Calculated properties

crystal & case & theory & remark & result \\
\hline
gaseous Me2SO & name: dimethyl sulfoxide & binary-encounter-Bethe (BEB) theory on G0W0 levels//ωB97X-D3(BJ) & not checked against measurements & electron energy at the peak of the ionization cross section 77 eV \\
dissociation of [Sc(C$_3$H$_3$O$_4$)(H$_2$O)$_5$]²⁺ into [Sc(C$_3$H$_2$O$_4$)(H$_2$O)$_4$]⁺, H$_2$O and H⁺ in water & ligand, in any protonation state: malonate & LC-ωPBE-D3(BJ)/SMD//B3LYP-D4 with no outer waters and a literature proton hydration energy & the same calculation in ωB97M-V/SMD missed its lab check; the method's mean absolute error on like measurements is 4.1 log units & pKa at 25 °C -2.7 \\